Simulation summary

Q: What does OFR2 give for CaSr2RhO5 in Immm (remark: doubtful: it includes the strain energy of another functional's geometry)?
A: The enthalpy of formation is -2.19 eV per atom.